Q: What does r²SCAN+rVV10 give for Rh₂Si₂Se (No. 14)?
A: The net spin moment is 0.00 μ_B/atom.

Q: What does DFT-r2SCAN give for NaTaN₂ (No. 166)?
A: The net spin moment is 0.00 μ_B/atom.

Task: estimate the DFT-r2SCAN result for IrCuZn₃ (No. 65).
Answer: net spin moment 0.00 μ_B/atom

Task: estimate the r²SCAN+rVV10 result for TiRu₂O₇ (No. 18).
Answer: net spin moment 0.00 μ_B/atom

Q: What does DFT-r2SCAN give for CuTe₂Cl (No. 14)?
A: The net spin moment is 0.00 μ_B/atom.

Task: estimate the DFT-r2SCAN result for Sc₂Ge (No. 62).
Answer: net spin moment 0.62 μ_B/atom

Q: What does r²SCAN+rVV10 give for Au₅Ge₂As₃ (No. 62)?
A: The net spin moment is 0.00 μ_B/atom.

Task: estimate the DFT-r2SCAN result for Fe2Be15B2 (R-3m).
Answer: net spin moment 0.00 μ_B/atom

Task: estimate the r²SCAN+U result for NiZrO3 (Pnma).
Answer: net spin moment 0.00 μ_B/atom

Q: What does DFT-r2SCAN give for Sc6MnNi (Pmc21)?
A: The net spin moment is 0.00 μ_B/atom.

Task: estimate the DFT-r2SCAN result for ScAl3O6 (P-3m1).
Answer: net spin moment 0.00 μ_B/atom

Q: What does DFT-r2SCAN give for Ni₂Pd₆B (No. 47) (remark: the magnetic order is undecided)?
A: The net spin moment is 0.00 μ_B/atom.

Q: What does DFT-r2SCAN give for ScGaHfO5 (P-1)?
A: The net spin moment is 0.00 μ_B/atom.

Task: estimate the r²SCAN+U result for Sr2NiIrO6 (Fm-3m).
Answer: net spin moment 0.00 μ_B/atom

Q: What does DFT-r2SCAN give for CoGe2 (Cmce)?
A: The net spin moment is 0.00 μ_B/atom.

Task: estimate the r²SCAN+U result for CaAgCoF₆ (No. 29).
Answer: net spin moment 0.00 μ_B/atom

Task: estimate the DFT-r2SCAN result for SrMn2PtTe6 (P-3m1) (remark: the magnetic order is undecided).
Answer: net spin moment 0.83 μ_B/atom

Task: estimate the DFT-r2SCAN result for ScZn₂Ga (No. 123).
Answer: net spin moment 0.00 μ_B/atom

Q: What does DFT-r2SCAN give for Mn₃Pd (No. 223)?
A: The net spin moment is 0.00 μ_B/atom.

Q: What does DFT-r2SCAN give for Sc₄C₃ (No. 220)?
A: The net spin moment is 0.00 μ_B/atom.

Q: What does r²SCAN+U give for BaPbCr₂O₅ (No. 29)?
A: The net spin moment is 0.00 μ_B/atom.

Task: estimate the DFT-r2SCAN result for GaSiBO₅ (No. 15).
Answer: net spin moment 0.00 μ_B/atom

Task: estimate the DFT-r2SCAN result for Co₆PdPt (No. 123).
Answer: net spin moment 1.53 μ_B/atom

Task: estimate the r²SCAN+rVV10 result for AuSbS₃ (No. 62).
Answer: net spin moment 0.00 μ_B/atom